Relaxed structures from a DFT study of a Si vacancy near the interface of HfO2/SiO2 on Si(001)

They can include metastable forms and reference structures, such as a clean host or a free molecule. Learned potentials proposed many of the starting structures, and made any amorphous part.

A periodic cell (H4Hf33O130Si121, charge +1, net moment 1 μB), relaxed in r2SCAN:
288
Lattice="10.8885 0 0 0 10.8885 0 1.0762 -0.3654 37.9438" pbc="T T T"
O 2.821 2.732 0.152
O 8.283 8.118 0.205
Si 4.006 3.851 0.28
Si 9.435 9.264 0.254
Si 1.559 1.732 0.405
Si 1.972 7.039 0.364
Si 4.068 9.386 0.415
Si 7.17 6.968 0.482
Si 7.478 1.792 0.561
Si 9.146 3.574 0.601
Si 0.207 8.136 1.538
Si 2.787 0.05 1.608
Si 8.45 0.012 1.71
Si 5.636 2.773 1.651
Si 2.994 5.456 1.715
Si 5.598 8.187 1.734
Si 0.065 2.757 1.847
Si 8.27 5.381 1.792
Si 4.222 1.376 2.977
Si 9.744 6.79 2.996
Si 1.488 9.527 2.992
Si 6.994 9.565 3.041
Si 1.521 4.152 3.066
Si 4.304 6.799 3.122
Si 9.744 1.292 3.19
Si 6.886 4.101 3.154
Si 5.588 0.025 4.375
Si 2.868 2.727 4.387
Si 8.304 2.701 4.435
Si 0.17 5.479 4.438
Si 2.872 8.186 4.377
Si 8.358 8.157 4.373
Si 5.6 5.46 4.534
Si 0.211 10.828 4.492
Si 1.53 1.367 5.814
Si 6.938 1.357 5.78
Si 4.209 4.064 5.797
Si 9.68 4.086 5.776
Si 1.525 6.841 5.771
Si 7.011 6.826 5.815
Si 4.236 9.549 5.752
Si 9.685 9.496 5.798
Si 8.313 -0.002 7.127
Si 5.594 2.714 7.144
Si 2.864 5.456 7.115
Si 5.617 8.209 7.13
Si 2.902 0.014 7.162
Si 10.995 2.712 7.171
Si 8.342 5.427 7.179
Si 11.046 8.151 7.155
Si 4.249 6.81 8.449
Si 4.274 1.365 8.533
Si 6.955 4.045 8.528
Si 1.5 4.106 8.465
Si 9.693 6.805 8.532
Si 1.507 9.529 8.49
Si 6.984 9.558 8.52
Si 9.584 1.357 8.57
Si 11.008 -0.017 9.845
Si 2.908 2.79 9.811
Si 5.62 5.465 9.822
Si 2.886 8.144 9.812
Si 5.635 0.011 9.918
Si 11.031 5.412 9.865
Si 8.333 8.191 9.881
Si 8.137 2.644 10.034
Si 1.556 1.366 11.064
Si 9.648 4.021 11.189
Si 4.261 4.158 11.171
Si 1.529 6.8 11.173
Si 6.969 6.806 11.206
Si 4.294 9.462 11.157
Si 9.656 9.553 11.286
Si 6.715 1.277 11.616
Si 3.015 0.092 12.36
Si 11.071 2.649 12.432
Si 8.408 5.498 12.515
Si 2.945 5.519 12.56
Si 5.659 8.154 12.615
Si 11.123 8.194 12.551
Si 8.293 -0.083 12.82
Si 4.623 1.293 13.622
Si 1.613 3.998 13.678
Si 1.683 9.624 13.695
Si 9.873 6.755 13.91
Si 9.809 1.353 13.951
Si 4.162 6.971 14.018
Si 6.991 9.333 14.218
Si 7.35 4.552 14.373
Si 2.892 2.507 14.919
Si 0.668 0.243 15.121
Si 11.118 5.153 15.11
Si 3.255 8.834 15.224
Si 5.109 10.409 15.175
Si 8.895 3 15.32
Si 5.603 5.704 15.31
O 1.886 1.305 15.396
O 7.261 6.228 15.4
Si 8.282 7.636 15.396
O 10.088 4.036 15.793
H 1.016 5.869 16.138
O 3.21 3.276 16.329
H 5.351 0.056 16.546
O 8.293 2.173 16.582
O 11.28 10.404 16.563
O 2.476 8.703 16.683
O 5.1 5.583 16.83
O 8.752 7.842 16.95
Si 1.266 9.415 17.536
O 6.605 3.685 17.761
Si 2.687 3.299 17.883
O 1.178 3.936 18.032
O 10.155 5.872 17.988
Si 7.92 2.764 18.054
O 11.126 8.298 18.081
Si 5.376 4.668 18.152
Si 9.77 7.431 18.182
O 2.718 1.8 18.458
O 9.314 3.461 18.54
O 3.923 4.098 18.6
Si 10.623 4.456 18.66
O 1.923 10.219 18.767
O 7.372 1.626 19.032
O 5.973 5.568 19.337
Si 2.105 0.759 19.532
O 9.02 7.694 19.612
O 0.633 1.35 19.904
O 6.705 10.115 19.981
O 10.844 4.723 20.223
O 9.17 0.346 20.342
Si 7.558 0.595 20.267
O 2.996 0.618 20.86
Si 6.438 5.202 20.853
Si 10.421 1.082 21.039
O 7.89 4.548 21.067
Si 9.239 8.002 21.206
Hf 6.039 8.843 21.329
O 5.337 4.164 21.47
O 6.435 6.687 21.52
O 10.425 8.965 21.506
O 7.15 1.214 21.687
O 3.31 5.775 21.655
Hf 9.783 4.498 21.828
O 4.188 8.251 21.843
O 10.059 2.452 21.897
O 7.913 8.602 22.037
O 9.369 6.604 22.073
O 1.593 7.711 22.126
O 2.895 3.161 22.173
Si 3.931 4.384 22.209
O 11.03 0.291 22.317
Si 3.059 7.207 22.353
O 5.419 10.31 22.584
Hf 3.192 1.058 22.794
O 11.336 4.842 23.144
Hf 0.722 9.245 23.091
Hf 7.626 6.672 23.343
O 2.607 9.976 23.264
Hf 6.615 0.869 23.569
O 4.941 1.984 23.595
O 1.614 1.825 23.712
O 6.511 5.045 23.817
O 3.869 4.628 23.86
O 8.9 4.888 23.941
Hf 10.46 1.552 23.956
O 8.44 2.006 24.019
O 3.387 7.239 24.029
O 5.917 7.654 24.029
Hf 4.461 9.222 24.133
Hf 1.877 3.841 24.178
O 11.499 7.844 24.634
Hf 10.463 6.052 24.741
O 10.664 10.613 24.722
O 8.77 7.48 24.793
O 6.242 10.167 24.905
O 3.738 0.355 25.045
Hf 7.537 3.634 25.014
Hf 5.074 5.955 24.983
O 11.029 3.089 25.251
O 1.411 5.497 25.469
O 6.613 1.693 25.562
Hf 4.573 2.223 25.733
O 2.743 3.021 25.896
O 5.617 4.036 25.918
Hf 2.183 7.336 26.006
O 3.74 8.793 26.027
O 6.727 6.293 26.319
O 3.788 6.048 26.502
O 8.624 9.787 26.525
O 9.817 6.011 26.611
Hf 6.839 -0.233 26.776
O 1.474 0.792 26.841
Hf 8.322 7.606 26.793
Hf 10.543 10.439 26.782
O 8.02 3.777 26.907
O 1.299 9.133 26.86
Hf 3.037 10.492 26.903
O 9.941 1.471 27.027
Hf 0.954 2.729 27.158
O 4.711 0.897 27.349
O 6.519 8.825 27.564
Hf 6.528 4.931 27.89
O 9.99 7.957 28.026
O 1.965 6.919 28.063
O 7.285 1.145 28.202
O 10.408 3.927 28.204
O 2.259 3.8 28.314
Hf 8.894 2.509 28.38
O 4.924 3.672 28.431
Hf 3.393 5.483 28.487
O 8.041 6.187 28.546
Hf 9.972 5.866 28.756
O 5.239 6.395 28.845
O 2.785 9.737 28.861
O 10.638 10.348 28.864
Hf 0.851 8.526 28.974
Hf 5.611 1.893 29.207
O 0.933 1.879 29.34
O 7.311 3.484 29.402
Hf 5.773 8.337 29.391
O 5.419 10.496 29.657
O 3.739 1.522 29.894
O 11.088 6.949 30.113
Hf 2.362 2.982 30.199
O 9.29 1.896 30.274
O 2.917 5.125 30.373
O 7.385 8.209 30.371
Hf 3.616 10.377 30.518
Hf 10.907 0.501 30.581
O 9.543 4.681 30.739
O 4.41 8.484 30.89
O 0.929 9.376 30.882
O 5.857 2.516 31.239
Hf 7.935 3.258 31.394
O 1.949 0.874 31.598
O 1.059 3.705 31.65
Si 7.713 8.412 31.94
Si 10.581 4.52 31.958
O 3.505 3.394 32.066
O 7.072 4.937 32.074
Hf 11.166 7.882 32.136
O 9.175 7.85 32.201
O 9.885 0.099 32.271
O 2.396 7.228 32.257
O 7.464 9.961 32.309
Si 4.832 2.611 32.511
Hf 2.519 5.2 32.452
O 7.814 1.718 32.627
O 11.238 5.83 32.623
O 3.209 9.851 32.697
O 6.502 7.599 32.758
Si 8.412 0.255 32.916
O 4.258 1.129 32.885
O 4.72 5.955 32.938
Si 2.744 0.488 32.988
Hf 4.055 7.967 32.958
O 9.759 3.607 33.062
Si 6.37 5.947 33.087
O 5.431 3.326 33.85
O 11.187 8.728 33.933
O 1.914 0.788 34.306
O 2.431 5.204 34.417
O 8.261 0.074 34.542
O 7.172 5.838 34.506
Si 9.971 3.448 34.722
O 3.41 7.622 34.819
O 11.495 2.893 35.072
O 9.243 7.47 35.247
O 3.473 2.539 35.336
O 8.777 2.52 35.257
O 9.626 4.919 35.284
Si 1.939 1.962 35.434
Si 5.099 2.799 35.372
Si 2.431 6.458 35.433
Si 10.741 8.14 35.358
Si 7.801 1.249 35.549
O 6.187 1.575 35.519
Si 8.47 6.062 35.467
O 11.813 6.988 35.733
O 5.417 3.799 36.627
O 10.782 9.22 36.609
O 1.834 1.269 36.9
O 2.848 5.882 36.903
O 7.841 5.991 36.968
O 8.135 0.786 37.055
H 10.711 3.632 37.218
H 5.795 9.596 37.152
O 4.058 7.888 37.892

A periodic cell (H4Hf33O130Si121, charge +2), relaxed in r2SCAN:
288
Lattice="10.8885 0 0 0 10.8885 0 1.0762 -0.3654 37.9438" pbc="T T T"
O 2.818 2.732 0.178
O 8.283 8.118 0.232
Si 9.438 9.259 0.243
Si 4.008 3.844 0.269
Si 1.977 7.03 0.347
Si 1.556 1.726 0.395
Si 4.075 9.382 0.404
Si 7.482 1.788 0.544
Si 7.173 6.96 0.472
Si 9.152 3.571 0.589
Si 0.213 8.126 1.538
Si 2.792 0.043 1.606
Si 8.453 0.01 1.71
Si 5.64 2.762 1.653
Si 2.997 5.451 1.716
Si 5.6 8.182 1.734
Si 0.063 2.75 1.847
Si 8.273 5.369 1.792
Si 4.223 1.365 2.974
Si 9.745 6.783 2.988
Si 1.49 9.522 2.985
Si 7 9.559 3.034
Si 1.525 4.143 3.056
Si 4.306 6.794 3.118
Si 9.744 1.286 3.189
Si 6.889 4.092 3.152
Si 5.592 0.014 4.38
Si 2.87 2.719 4.387
Si 8.307 2.694 4.442
Si 0.171 5.467 4.437
Si 8.363 8.149 4.374
Si 2.875 8.182 4.38
Si 5.602 5.453 4.532
Si 0.213 10.819 4.491
Si 6.941 1.347 5.779
Si 1.531 1.357 5.81
Si 4.213 4.055 5.791
Si 9.684 4.08 5.778
Si 1.522 6.836 5.763
Si 7.014 6.817 5.81
Si 4.237 9.538 5.756
Si 9.688 9.489 5.796
Si 8.315 -0.012 7.128
Si 5.593 2.708 7.144
Si 2.865 5.444 7.115
Si 5.624 8.191 7.138
Si 2.904 0.006 7.164
Si 11 2.699 7.175
Si 8.346 5.421 7.181
Si 11.049 8.142 7.159
Si 4.234 6.802 8.45
Si 4.275 1.36 8.53
Si 6.953 4.039 8.523
Si 1.49 4.113 8.462
Si 9.691 6.803 8.534
Si 1.507 9.525 8.489
Si 6.984 9.551 8.519
Si 9.578 1.353 8.57
Si 11.003 -0.024 9.843
Si 2.9 2.777 9.816
Si 5.63 5.453 9.842
Si 2.887 8.14 9.82
Si 5.633 0.002 9.914
Si 11.026 5.407 9.874
Si 8.332 8.187 9.885
Si 8.139 2.646 10.034
Si 1.536 1.365 11.066
Si 4.19 4.208 11.145
Si 9.639 4.024 11.198
Si 1.524 6.8 11.169
Si 6.969 6.812 11.22
Si 4.293 9.462 11.159
Si 9.656 9.549 11.285
Si 6.716 1.269 11.603
Si 3.005 0.093 12.348
Si 11.062 2.652 12.44
Si 8.405 5.502 12.527
Si 2.932 5.534 12.598
Si 5.659 8.164 12.621
Si 11.125 8.193 12.565
Si 8.301 -0.083 12.824
Si 4.599 1.316 13.595
Si 1.592 4.007 13.69
Si 1.679 9.635 13.696
Si 9.866 6.762 13.921
Si 9.801 1.361 13.96
Si 4.167 6.994 14.033
Si 6.99 9.344 14.222
Si 7.34 4.563 14.385
Si 2.88 2.527 14.928
Si 0.663 0.249 15.128
Si 11.106 5.163 15.13
Si 3.253 8.862 15.23
Si 5.116 10.442 15.163
Si 8.88 3.004 15.334
Si 5.596 5.714 15.329
O 1.892 1.304 15.378
O 7.253 6.239 15.399
Si 8.277 7.646 15.41
O 10.076 4.039 15.792
H 1.017 5.877 16.147
O 3.203 3.286 16.332
H 5.353 0.116 16.522
O 8.278 2.172 16.585
O 11.279 10.409 16.563
O 2.479 8.724 16.681
O 5.089 5.596 16.842
O 8.751 7.852 16.953
Si 1.264 9.424 17.547
O 6.593 3.69 17.747
Si 2.678 3.306 17.895
O 1.168 3.941 18.024
O 10.152 5.875 17.976
Si 7.907 2.769 18.064
O 11.128 8.297 18.069
Si 5.371 4.673 18.165
Si 9.77 7.433 18.191
O 2.712 1.803 18.454
O 9.304 3.469 18.528
O 3.915 4.106 18.602
Si 10.614 4.462 18.666
O 1.921 10.228 18.77
O 7.355 1.634 19.037
O 5.978 5.57 19.34
Si 2.104 0.767 19.542
O 9.02 7.696 19.613
O 0.633 1.358 19.905
O 6.704 10.117 19.978
O 10.839 4.73 20.222
O 9.17 0.358 20.325
Si 7.555 0.596 20.27
O 3.001 0.623 20.861
Si 6.442 5.206 20.86
Si 10.416 1.087 21.039
O 7.893 4.549 21.061
Si 9.24 8.008 21.21
Hf 6.039 8.849 21.336
O 5.339 4.167 21.468
O 6.443 6.694 21.519
O 10.432 8.968 21.492
O 7.155 1.211 21.691
O 3.312 5.776 21.652
Hf 9.782 4.502 21.837
O 4.188 8.252 21.833
O 10.056 2.458 21.895
O 7.918 8.612 22.039
O 9.369 6.609 22.072
O 1.594 7.713 22.122
O 2.9 3.162 22.172
Si 3.933 4.387 22.21
O 11.018 0.292 22.315
Si 3.061 7.209 22.349
O 5.413 10.318 22.586
Hf 3.198 1.061 22.801
O 11.34 4.846 23.142
Hf 0.723 9.246 23.088
Hf 7.628 6.681 23.348
O 2.606 9.979 23.262
Hf 6.616 0.871 23.575
O 4.945 1.99 23.6
O 1.613 1.826 23.708
O 6.514 5.051 23.813
O 3.87 4.633 23.859
O 8.903 4.891 23.936
Hf 10.46 1.552 23.957
O 8.44 2.01 24.019
O 3.389 7.244 24.025
O 5.918 7.661 24.025
Hf 4.459 9.227 24.135
Hf 1.88 3.843 24.177
O 11.502 7.845 24.63
Hf 10.466 6.054 24.742
O 10.666 10.613 24.72
O 8.775 7.484 24.795
O 6.243 10.169 24.906
O 3.738 0.358 25.041
Hf 7.538 3.637 25.013
Hf 5.076 5.959 24.98
O 11.03 3.093 25.248
O 1.414 5.499 25.468
O 6.615 1.695 25.566
Hf 4.576 2.227 25.737
O 2.744 3.023 25.893
O 5.619 4.04 25.914
Hf 2.184 7.338 26.003
O 3.741 8.795 26.027
O 6.73 6.293 26.315
O 3.791 6.051 26.5
O 8.626 9.787 26.525
O 9.819 6.009 26.611
Hf 6.84 -0.235 26.777
O 1.475 0.794 26.84
Hf 8.324 7.607 26.793
Hf 10.544 10.441 26.779
O 8.022 3.777 26.906
O 1.299 9.133 26.858
Hf 3.037 10.494 26.901
O 9.943 1.473 27.023
Hf 0.953 2.731 27.153
O 4.712 0.896 27.349
O 6.524 8.82 27.563
Hf 6.529 4.931 27.886
O 9.991 7.955 28.026
O 1.963 6.917 28.061
O 7.286 1.142 28.203
O 10.408 3.925 28.205
O 2.261 3.798 28.313
Hf 8.894 2.507 28.376
O 4.925 3.665 28.423
Hf 3.392 5.483 28.481
O 8.041 6.185 28.546
Hf 9.972 5.865 28.752
O 5.239 6.391 28.844
O 2.784 9.734 28.857
O 10.639 10.347 28.863
Hf 0.852 8.525 28.97
Hf 5.612 1.891 29.201
O 0.934 1.878 29.342
O 7.309 3.481 29.401
Hf 5.777 8.332 29.388
O 5.418 10.486 29.651
O 3.742 1.518 29.897
O 11.086 6.949 30.116
Hf 2.364 2.977 30.194
O 9.288 1.893 30.275
O 2.918 5.124 30.371
O 7.388 8.204 30.372
Hf 3.616 10.371 30.512
Hf 10.907 0.5 30.576
O 9.541 4.676 30.743
O 4.412 8.478 30.891
O 0.933 9.374 30.88
O 5.861 2.508 31.239
Hf 7.935 3.252 31.387
O 1.951 0.872 31.6
O 1.063 3.704 31.648
Si 7.714 8.412 31.939
Si 10.584 4.517 31.957
O 3.508 3.392 32.065
O 7.076 4.932 32.078
Hf 11.166 7.878 32.123
O 9.175 7.852 32.211
O 9.888 0.094 32.271
O 2.396 7.226 32.258
O 7.462 9.961 32.309
Hf 2.52 5.198 32.441
Si 4.834 2.608 32.505
O 7.819 1.72 32.638
O 11.238 5.828 32.624
O 3.215 9.848 32.699
O 6.504 7.598 32.76
Si 8.415 0.253 32.91
O 4.26 1.132 32.9
O 4.721 5.952 32.939
Hf 4.058 7.965 32.948
Si 2.748 0.485 32.985
O 9.768 3.602 33.067
Si 6.371 5.945 33.082
O 5.432 3.325 33.849
O 11.198 8.718 33.932
O 1.918 0.784 34.307
O 2.429 5.195 34.414
O 8.267 0.067 34.541
O 7.173 5.836 34.507
Si 9.975 3.443 34.718
O 3.415 7.618 34.821
O 11.497 2.89 35.085
O 8.786 2.515 35.272
O 9.629 4.912 35.293
O 9.249 7.464 35.261
Si 10.751 8.13 35.349
Si 1.942 1.959 35.427
O 3.477 2.534 35.355
Si 5.102 2.793 35.362
Si 2.436 6.452 35.42
Si 7.805 1.244 35.538
O 6.191 1.573 35.525
Si 8.474 6.056 35.457
O 11.823 6.986 35.751
O 5.419 3.791 36.629
O 10.784 9.213 36.608
O 1.833 1.265 36.901
O 2.858 5.871 36.896
O 7.846 5.986 36.967
O 8.132 0.775 37.052
H 5.803 9.592 37.144
H 10.732 3.644 37.218
O 4.061 7.885 37.899

A periodic cell (H4Hf33O130Si121, charge +2), relaxed in r2SCAN:
288
Lattice="10.8885 0 0 0 10.8885 0 1.0762 -0.3654 37.9438" pbc="T T T"
O 2.855 2.751 0.18
O 8.326 8.131 0.233
Si 9.475 9.278 0.233
Si 4.045 3.864 0.259
Si 2.02 7.054 0.339
Si 1.593 1.746 0.397
Si 4.12 9.405 0.394
Si 7.529 1.814 0.534
Si 7.21 6.978 0.472
Si 9.2 3.597 0.581
Si 0.259 8.155 1.531
Si 2.84 0.066 1.601
Si 5.691 2.79 1.642
Si 8.502 0.036 1.701
Si 3.043 5.476 1.71
Si 5.645 8.21 1.728
Si 0.107 2.779 1.848
Si 8.319 5.392 1.789
Si 4.281 1.392 2.962
Si 9.797 6.805 2.979
Si 1.54 9.544 2.982
Si 7.051 9.586 3.025
Si 1.574 4.171 3.051
Si 4.352 6.822 3.113
Si 9.793 1.309 3.184
Si 6.94 4.113 3.152
Si 5.648 0.038 4.374
Si 8.358 2.715 4.438
Si 2.941 2.753 4.367
Si 0.223 5.498 4.431
Si 2.922 8.204 4.379
Si 8.418 8.18 4.359
Si 0.27 -0.04 4.486
Si 5.652 5.485 4.526
Si 4.292 9.563 5.749
Si 1.616 1.385 5.782
Si 6.997 1.368 5.779
Si 4.261 4.096 5.791
Si 9.745 4.102 5.768
Si 7.073 6.849 5.795
Si 1.574 6.859 5.77
Si 9.75 9.508 5.786
Si 8.381 0.006 7.122
Si 0.22 2.737 7.131
Si 5.647 2.741 7.127
Si 2.914 5.481 7.131
Si 5.674 8.214 7.133
Si 2.965 0.032 7.159
Si 8.402 5.459 7.16
Si 0.215 8.17 7.165
Si 4.333 1.399 8.517
Si 9.736 1.358 8.492
Si 1.559 4.137 8.491
Si 7.003 4.084 8.488
Si 4.282 6.845 8.47
Si 9.75 6.816 8.532
Si 1.582 9.544 8.494
Si 7.057 9.551 8.512
Si 2.961 2.784 9.84
Si 5.677 5.485 9.844
Si 5.686 0.037 9.889
Si 11.094 -0.007 9.855
Si 8.346 2.718 9.87
Si 11.087 5.446 9.893
Si 2.956 8.201 9.867
Si 8.381 8.175 9.897
Si 1.608 1.386 11.113
Si 9.679 4.08 11.211
Si 4.208 4.282 11.167
Si 1.573 6.839 11.197
Si 6.997 6.814 11.243
Si 4.368 9.543 11.217
Si 7.115 1.263 11.282
Si 9.731 9.539 11.259
Si 3.096 0.179 12.45
Si 11.07 2.653 12.438
Si 8.239 5.348 12.59
Si 5.688 8.183 12.643
Si 11.121 8.171 12.612
Si 2.93 5.56 12.667
Si 8.364 -0.083 12.781
Si 1.513 4.039 13.73
Si 1.731 9.633 13.725
Si 9.828 1.319 13.947
Si 9.698 6.76 13.897
Si 4.523 1.446 13.96
Si 6.8 3.911 13.981
Si 4.252 6.96 14.069
Si 7.002 9.428 14.201
Si 2.721 2.575 15.058
Si 10.872 5.144 15.079
Si 0.634 0.197 15.162
Si 8.643 2.89 15.182
Si 5.771 5.686 15.314
Si 3.298 8.826 15.262
Si 5.145 10.455 15.285
O 1.749 1.341 15.501
Si 8.223 7.743 15.462
O 9.703 4.083 15.593
O 7.104 6.564 15.644
H 0.744 5.767 16.178
O 3.062 3.365 16.416
O 8.133 2.131 16.518
O 11.245 10.292 16.558
H 5.465 -0.034 16.683
O 5.063 5.418 16.739
O 2.498 8.679 16.697
O 8.858 8.017 16.94
Si 1.278 9.372 17.564
O 6.46 3.56 17.819
Si 7.828 2.707 18.02
Si 2.576 3.371 17.977
O 10.027 5.887 17.981
O 1.048 3.959 18.052
Si 5.298 4.639 18.147
Si 9.765 7.471 18.203
O 11.192 8.237 18.157
O 2.659 1.865 18.523
O 9.212 3.453 18.454
O 3.815 4.189 18.656
Si 10.486 4.472 18.663
O 1.943 10.248 18.732
O 7.384 1.524 18.989
O 5.953 5.559 19.292
Si 2.066 0.766 19.551
O 8.996 7.735 19.617
O 0.571 1.302 19.9
O 6.659 10.073 19.982
O 10.718 4.72 20.219
Si 7.522 0.546 20.268
O 9.129 0.286 20.385
Si 6.395 5.194 20.821
O 2.951 0.602 20.874
Si 10.377 1.046 21.056
O 7.837 4.525 21.057
Si 9.199 8 21.221
Hf 5.994 8.817 21.34
O 5.287 4.163 21.437
O 6.398 6.674 21.498
O 10.386 8.956 21.538
O 7.095 1.2 21.666
O 3.257 5.762 21.657
O 4.14 8.236 21.846
O 10.018 2.427 21.896
Hf 9.712 4.469 21.853
O 9.318 6.587 22.064
O 1.547 7.697 22.143
O 7.87 8.59 22.052
O 2.859 3.147 22.169
Si 3.892 4.374 22.199
O 11.01 0.28 22.334
Si 3.014 7.192 22.36
O 5.372 10.3 22.586
Hf 3.16 1.044 22.806
O 11.295 4.824 23.141
Hf 0.689 9.235 23.113
Hf 7.587 6.66 23.339
O 2.575 9.962 23.278
Hf 6.579 0.857 23.559
O 4.909 1.977 23.595
O 1.583 1.816 23.722
O 6.474 5.03 23.811
O 3.839 4.615 23.852
O 8.862 4.875 23.939
Hf 10.43 1.542 23.966
O 8.406 1.996 24.011
O 3.351 7.225 24.035
O 5.879 7.64 24.017
Hf 4.427 9.211 24.136
Hf 1.846 3.833 24.173
Hf 10.433 6.038 24.739
O 11.463 7.832 24.651
O 10.636 10.604 24.732
O 8.738 7.464 24.787
O 6.215 10.156 24.9
O 3.711 0.346 25.047
Hf 7.5 3.62 25.012
Hf 5.041 5.941 24.978
O 10.998 3.083 25.254
O 1.383 5.486 25.465
O 6.582 1.681 25.558
Hf 4.544 2.214 25.732
O 2.714 3.016 25.895
O 5.587 4.026 25.92
Hf 2.154 7.325 26.007
O 3.713 8.781 26.032
O 6.7 6.282 26.314
O 3.761 6.035 26.503
O 8.6 9.777 26.522
O 9.789 5.998 26.609
Hf 6.815 -0.243 26.767
O 1.451 0.784 26.849
Hf 8.297 7.596 26.785
Hf 10.518 10.428 26.787
O 7.993 3.765 26.904
O 1.276 9.126 26.864
Hf 3.014 10.483 26.903
O 9.92 1.462 27.027
Hf 0.933 2.723 27.154
O 4.685 0.892 27.352
O 6.5 8.813 27.559
Hf 6.505 4.924 27.886
O 9.971 7.948 28.02
O 1.936 6.905 28.066
O 7.263 1.135 28.197
O 10.385 3.918 28.206
O 2.239 3.793 28.318
Hf 8.871 2.5 28.374
O 4.903 3.664 28.438
Hf 3.373 5.477 28.484
O 8.019 6.178 28.546
Hf 9.951 5.86 28.747
O 5.219 6.389 28.846
O 2.766 9.722 28.859
O 10.616 10.339 28.872
Hf 0.832 8.519 28.97
Hf 5.593 1.883 29.199
O 0.921 1.872 29.351
O 7.292 3.476 29.402
Hf 5.767 8.328 29.388
O 5.4 10.479 29.651
O 3.727 1.508 29.904
O 11.062 6.946 30.117
Hf 2.354 2.972 30.197
O 9.269 1.885 30.274
O 2.903 5.12 30.378
O 7.381 8.209 30.373
Hf 3.598 10.362 30.512
Hf 10.894 0.496 30.58
O 9.532 4.667 30.747
O 4.402 8.471 30.892
O 0.928 9.369 30.881
O 5.853 2.498 31.239
Hf 7.924 3.247 31.385
O 1.941 0.866 31.61
O 1.056 3.697 31.655
Si 7.708 8.415 31.94
Si 10.577 4.511 31.958
O 3.504 3.389 32.07
O 7.074 4.929 32.084
Hf 11.16 7.872 32.119
O 9.169 7.857 32.217
O 9.881 0.095 32.279
O 2.393 7.219 32.26
O 7.455 9.963 32.316
Hf 2.513 5.192 32.445
Si 4.83 2.602 32.506
O 7.814 1.722 32.648
O 11.233 5.822 32.624
O 3.212 9.845 32.702
O 6.5 7.597 32.761
Si 8.408 0.254 32.916
O 4.255 1.13 32.91
O 4.722 5.949 32.948
Hf 4.057 7.961 32.944
Si 2.745 0.481 32.991
O 9.769 3.598 33.074
Si 6.372 5.945 33.087
O 5.439 3.321 33.845
O 11.209 8.716 33.928
O 1.925 0.783 34.32
O 2.427 5.198 34.421
O 8.268 0.069 34.548
O 7.183 5.842 34.511
Si 9.983 3.447 34.721
O 3.418 7.625 34.822
O 11.505 2.892 35.091
O 8.796 2.52 35.281
O 9.639 4.917 35.297
O 9.261 7.472 35.263
Si 10.763 8.136 35.346
Si 1.954 1.965 35.431
O 3.488 2.543 35.36
Si 5.113 2.799 35.359
Si 2.443 6.46 35.421
Si 7.814 1.25 35.543
O 6.201 1.579 35.538
Si 8.486 6.063 35.457
O 11.831 6.992 35.763
O 5.44 3.808 36.617
O 10.805 9.23 36.597
O 1.856 1.279 36.912
O 2.88 5.888 36.898
O 7.867 6.001 36.973
O 8.152 0.784 37.058
H 5.847 9.615 37.134
H 10.787 3.681 37.217
O 4.111 7.902 37.888
